Task: estimate the PBEsol ΔSCF on r2SCAN+rVV10 geometries result for an N atom (in H7NSi3; bonded to 3 Si, and to Si of the surface) of reacted trisilylamine (split into H7NSi3 (on Ni and Si), H (on Si) and H (on Ni)) on bare NiSi(010), in the setting Pnma, whose b is the shortest axis (coverage 0.89 per nm²) (remark: its lab check passed, but had no case like this; the thin slab distorts; the surface is metastable, as it has a lower form; other products may be lower).
Answer: core-level N 1s binding energy (from the Fermi level, calibrated to one measured line) 398.52 eV

Q: What does ωB97X-D3(BJ) give for gaseous IrS3⁺ (singlet, rearranged, cation of: iridium trisulfide) (remark: lacks the spin-orbit correction)?
A: The shortest Ir-S distance is 2.039 Å.

Q: What does rev-vdW-DF2 give for the reaction CH2* → CH* + H* on Ru(0001) (remark: this method missed its lab check)?
A: The activation barrier from the adsorbed reactant is 0.07 eV.

Task: estimate the scalar-relativistic LDA result for a neutral Li atom interacting with a neutral Pt atom in vacuum (lowest-lying state found, measured from the free-atom dissociation limit) (remark: not checked against measurements; lacks spin-orbit coupling, which matters here).
Answer: interaction energy (0.7 Å apart) 121.7 eV, interaction energy (0.8 Å apart) 71.97 eV, interaction energy (0.9 Å apart) 42.66 eV, interaction energy (1 Å apart) 25.11 eV, interaction energy (1.1 Å apart) 14.53 eV and interaction energy (1.2 Å apart) 8.107 eV

Q: What does HSE06 give for a-SiO2/a-InGaZnO4 interface with a nearby oxygen vacancy (3.1 Å into the amorphous InGaZnO4 from interface 2, total charge 0, reaction: the O vacancy + H2 → 2 H on its cations) (remark: one path at one site in one model; an end point may not be fully relaxed; the path dips below its end; not checked against measurements)?
A: The energy of the final state relative to the neutral site alone and H2 in the gas is 0.30 eV.

Task: estimate the RPBE-D3(0) on r2SCAN+rVV10 geometries result for one H2 molecule on free-standing monolayer 1H-WS2 with two S vacancies, one in each face and as close as they can be (remark: r2SCAN+rVV10 missed its lab check on the few such cases measured; one such state, which may not be the lowest).
Answer: energy relative to the free gas (dissociated and chemisorbed) -0.24 eV

Task: estimate the r²SCAN result for an O atom (bonded to 2 In and 1 Zn; to 3 In and 1 Zn without the defect; 2.30 Å from the defect) at an O vacancy (charge +2; the missing O was bonded to 2 In and 2 Zn; nearest metals Zn at 2.0 Å, In at 2.4 Å, In at 2.4 Å, Zn at 3.0 Å and Ga at 3.4 Å) in amorphous phase of In-Ga-Zn-O with 1:1:2 cation stoichiometry (remark: not checked against measurements; a learned potential made the glass; includes a lasting rearrangement of the glass; without the cell's charged background, about 0.2 eV higher per unit of positive charge; with the core hole its sign may differ).
Answer: initial-state O 1s binding-energy shift (relative to its element's mean in the defect-free film) 0.18 eV and initial-state O 1s binding-energy shift (relative to the same atom without the defect) -0.08 eV

Task: estimate the transition-state theory on r2SCAN+rVV10 result for the reaction HfCl4 → HfCl3* + Cl* at a full inhibitor layer of tris(dimethylamino)(methyl)silane (bound by SiMe(NMe2)3 → SiC5H15N2* + C2H6N*; 1.3 per nm²) on bare (110) face of tungsten (supercell area 1.48 nm², p_gas = 10 Pa) (remark: not checked against measurements; a higher saddle may lie on the way; a product has no bond to the surface, and might desorb; from a constrained structure, not a true saddle; other bonds change too; the inhibitors move aside, over an unknown barrier; the top may be a constrained point on the way into the layer; with estimated vibrations).
Answer: log10 of the reverse rate constant in s⁻¹ (250 °C) -2.1

Task: estimate the transition-state theory on r2SCAN+rVV10 result for the reaction Si-N + H2O → Si-OH + H-N of one molecule with one Si-N bond in Si2N2O (amorphous) (a single typical 1.75 Å bond between the attacked Si (bound to 4 N) and the leaving N (bound to 3 Si, angles to the bond 90° and 151°)) (remark: not checked against measurements; a learned potential made the glass; other bonds change too; may be several orders of magnitude too high; includes the molecule's move from another atom, where it may react more easily; no tunnelling or back reaction).
Answer: log10 of the rate constant in s⁻¹ (once the molecule is beside the bond, 25 °C) -25.9

Q: What does scalar-relativistic r2SCAN give for a neutral He atom interacting with a neutral V atom in vacuum (lowest-lying electronic state obtained)?
A: The energy of the next electron configuration found above the lowest (0.05 Å apart) is 0.72 eV, the energy of the next electron configuration found above the lowest (0.07 Å apart) is 0.83 eV, the energy of the next electron configuration found above the lowest (0.2 Å apart) is 0.25 eV, the energy of the next electron configuration found above the lowest (0.25 Å apart) is 0.24 eV, the energy of the next electron configuration found above the lowest (0.3 Å apart) is 0.49 eV and the energy of the next electron configuration found above the lowest (0.35 Å apart) is 0.57 eV.

Q: What does r²SCAN give for a W atom (bonded to 2 O at 2.11 to 2.18 Å and 7 W at 2.64 to 3.23 Å; in the electrode's outer plane) in a stack of monoclinic HfO2(010) between W(110) electrodes with 5.6 more O per nm² (remark: one small model of the interface)?
A: The Bader charge of W (ground state) is 0.62 e.

Q: What does HSE06 give for substitutional Bi on the Se site in freestanding 2H-MoSe2 monolayer (remark: such sites, shapes and spins missed their lab check)?
A: The net spin moment (charge +1) is 2 μB, the distance from the Bi atom to its nearest neighbour, Mo (charge +1) is 2.90 Å, the Bader charge of the Bi atom (charge +1) is 0.40 e, the net spin moment (charge 0) is 1 μB, the distance from the Bi atom to its nearest neighbour, Mo (charge 0) is 2.84 Å and the Bader charge of the Bi atom (charge 0) is 0.27 e.

Q: What does HSE06 ΔSCF on r2SCAN geometries give for Nb at the Sn position in rutile tin dioxide (P42/mnm, No. 136) (charge +1, atom: O with 1 Nb at 1.99 Å and 2 Sn at 2.11 to 2.12 Å, 2.0 Å from the defect) (remark: such values missed their lab check)?
A: The core-level O 1s binding-energy shift (relative to the perfect crystal) is 0.49 eV.

Q: What does r²SCAN give for Ta at the Σ3 (111)[1-10] symmetric tilt grain boundary in bcc Mo (replacing Mo, 1.45 solute atoms per nm²) (remark: the solute's site lies off the boundary plane)?
A: The shortest Ta-Mo distance is 2.71 Å, the Bader charge of the Ta solute is 0.67 e and the expansion normal to the boundary, relative to the clean one is 0.01 Å.

Task: estimate the r2SCAN+rVV10 result for (0001)-oriented wurtzite Al0.67Sc0.33N between short-circuited niobium-terminated NbN(111) electrodes (idealized single-domain stack with sharp interfaces, film of 8 cation planes with minority cations ordered in zigzag chains, its in-plane lattice imposed on NbN (NaCl prototype)) (remark: not checked against measurements; the electrode is strained by up to 5.0%).
Answer: out-of-plane zero-field polarization of the structure in the film's middle (counted from the layered hexagonal structure) 102.0 μC/cm², electric displacement field in the film's middle 100.2 μC/cm² and out-of-plane strain in the film's middle (relative to the bulk at the same in-plane lattice) -0.5 %

Task: estimate the RPBE//rev-vdW-DF2 result for the dissociation of Al(N(CH3)2)(CH3)2* into Al(CH3)2* and N(CH3)2* on Al-terminated γ-TiAl(110) (remark: further bonds break past the saddle).
Answer: activation barrier from the adsorbed reactant 0.61 eV and energy of the transition state relative to the gas-phase reactant 0.02 eV

Q: What does r2SCAN+rVV10 give for Ta(NtBu)(NEtMe)3 adsorbed on bare Cu(111) (molecularly adsorbed at 0.67 per nm²)?
A: The shortest bond from adsorbate Ta to surface Cu is 2.87 Å, the shortest bond from adsorbate N to surface Cu is 2.06 Å, the largest change in Ta-N bond length on adsorption is 0.240 Å, the largest change in C-N bond length on adsorption is 0.025 Å and the largest change in C-H bond length on adsorption is -0.010 Å.

Task: estimate the r²SCAN result for Ge (Fd-3m) with C on 1.85% of the Ge sites (8.1×10²⁰ cm⁻³) (periodic array of neutral dopants, at the undoped r2SCAN lattice).
Answer: mean linear lattice strain if the cell were freed -0.651 % and linear lattice strain per dopant density -8.04 Å³

Task: estimate the rev-vdW-DF2 with HSE06 band edges result for Zn at the Ge position in zinc-blende GeSi (F-43m, No. 216) (each chemical potential set to the energy per atom of the pure element) (remark: not checked against measurements).
Answer: formation energy with Fermi level in mid gap 1.32 eV and most stable charge with Fermi level in mid gap -2 e

Q: What does RPBE on rescaled r2SCAN geometries give for a freestanding [100]-oriented nanowire, 2.11 nm in diameter, of aluminum (Al) (Fm-3m, No. 225) (longitudinal transport at 300 K, 88 atoms per period) (remark: not checked against measurements; the k-mesh may miscount a channel)?
A: The ballistic conductance (Fermi level shifted by -0.2 eV) is 49.6 G₀, the ballistic conductance (Fermi level shifted by -0.1 eV) is 52.8 G₀, the ballistic conductance (Fermi level shifted by +0.1 eV) is 46.5 G₀ and the ballistic conductance (Fermi level shifted by +0.2 eV) is 45.7 G₀.

Q: What does r²SCAN give for Ag at the coincidence interface of Cu(111) with Si-terminated 3C-SiC(111) (most stable site, one solute atom per 0.72 nm², matched at 13:9 surface cells, rotated by 13.9°, SiC strained by -1.4% and -1.4%) (remark: an idealized interface, with no sites tried inside the SiC)?
A: The shortest Ag-Cu distance from the solute is 2.57 Å, the Bader charge of the Ag solute is -0.16 e, the Hirshfeld magnetic moment of the Ag solute is 0.00 μB and the Voronoi volume of the Ag solute is 12.6 Å³.

Q: What does LAK on r2SCAN geometries give for Sb-substituted 3C-SiC (F-43m) at a doping level of 1.8×10²¹ atoms/cm³ (3.7% of C lattice positions) (regularly spaced neutral dopants, constrained to the pristine r2SCAN cell, no SO coupling) (remark: not checked against measurements)?
A: The Fermi level above the conduction band edge is 0.604 eV.

Q: What does r2SCAN+rVV10 give for a 5-atom silver nucleus on the clean TaC(100) surface (adsorbed without reacting with the surface) (remark: this method missed its lab check)?
A: The energy of the heaped or upright form less the flat-lying form is 0.05 eV.

Q: What does ωB97M-V//ωB97X-D3(BJ) give for the gas-phase ion-pair formation e⁻ + BH(NMe2) → BH⁻ + NMe2⁺ + e⁻ (remark: not checked against measurements; a ground state's spin is unsure; the ion is taken intact, though it has a lower isomer)?
A: The thermochemical threshold energy at 0 K is 13.26 eV.

Q: What does HSE06 give for Si on Ge's site next to a vacancy of Ge in rutile GeO2 (P42/mnm) (in its lowest form at each charge) (remark: the supercell may bias an open shell's anisotropy; not checked against measurements)?
A: The slope of the formation energy with tensile biaxial strain in the (001) plane (charge -3, Fermi level at the valence band top) is -184 meV/%, the slope of the formation energy with tensile strain under uniaxial stress along [100] (charge -3, Fermi level at the valence band top, minimum over orientations) is -61 meV/% and the slope of the formation energy with tensile strain under uniaxial stress along [100] (charge -3, Fermi level at the valence band top, maximum over orientations) is -40 meV/%.

Task: estimate the ωB97X-D3(BJ) result for gaseous IrCp(thf)⁺ (doublet, cation of: (cyclopentadienyl)(tetrahydrofuran)iridium).
Answer: zero-point energy 5.583 eV

Q: What does ωB97M-V//r2SCAN+rVV10 give for the etch step (*O)SiF3 + HCl(g) → *OH + SiClF3(g) (HCl breaking the last Si-O back bond; once the site has reacted with 2 HF) on a-SiO2 surface, OH coverage 4.1 nm⁻² (one Si at the site coordinated before the step to F at 1.57, 1.57 and 1.57 Å and O at 1.59 Å, 1.45 nm² simulation cell) (remark: not checked against measurements; one patch of a glass that a learned potential made; one site of one small amorphous model; the surface is metastable, as it has a lower form)?
A: The adsorption energy before reaction (negative if bound) is -0.49 eV, the reaction energy (from the separated reactants to the separated products) is 0.69 eV, the reaction energy (from the separated reactants to the separated products, at the best site found) is 0.44 eV and the reaction energy (from the separated reactants to the adsorbed products, before desorption) is 0.33 eV.

Q: What does ωB97M-V/SMD//B3LYP-D4 give for the second intermediate in the aqueous cleavage of the Si-O bond of Si(OH)2-O in the ring Si(OH)2O(SiH2O)2 (a cluster model of strained SiO2) by water (3 further explicit waters, in pure water, associative path; at this point: adduct)?
A: The Si-O Wiberg bond order (bond to the leaving group) is 0.66, the intrinsic atomic orbital charge on the central Si is 1.86 e and the intrinsic atomic orbital charge on the leaving O is -1.02 e.

Q: What does r2SCAN-D4//ωB97X-D3(BJ) give for the gas-phase dissociative ionization e⁻ + AlMe2I → AlMeI⁺ + CH3 + 2 e⁻ (remark: not checked against measurements)?
A: The thermochemical threshold energy at 0 K is 10.01 eV.

Q: What does RPBE ΔSCF on r2SCAN+rVV10 geometries give for a surface Ir atom (bonded to 9 Ir, and to C of the adsorbate; 0.2 Å above the adsorbate-free surface's top heavy atom; one of 2 alike) beside reacted CoCp(CO)2 (split into C5H5Co (on Ir) and 2 × CO (on Ir)) on adsorbate-free Ir (111) facet (at a coverage of 0.98/nm²) (remark: its lab check passed, but had no case like this; other products may be lower)?
A: The core-level Ir 4f7/2 binding energy (from the Fermi level, calibrated to one measured line) is 61.07 eV and the core-level Ir 4f7/2 binding-energy shift (relative to the substrate's own line) is 0.27 eV.

Task: estimate the HSE06 (relaxed in HSE06) + transition-state theory with r2SCAN prefactors result for H_i in a-In-Ga-Zn-O (In:Ga:Zn = 2:1:2) (mean over samples) (remark: a learned potential made the glass; the activation energy is too high, to judge by measurements).
Answer: activation energy of the defect's diffusivity (charge +1, 100 to 400 °C) 1.25 eV

Q: What does r2SCAN+rVV10 with spin–orbit coupling give for free-standing puckered monolayer SnSe with two neighboring selenium vacancies in the same atomic plane (remark: an unsure charge correction; such values missed their lab check)?
A: The transition level above valence band (+2/+1) is 0.17 eV, the transition level below conduction band (+2/+1) is 1.13 eV, the transition level relative to the vacuum level (+2/+1) is -4.47 eV, the transition level above valence band (0/-2) is 0.97 eV, the transition level below conduction band (0/-2) is 0.33 eV and the transition level relative to the vacuum level (0/-2) is -3.68 eV.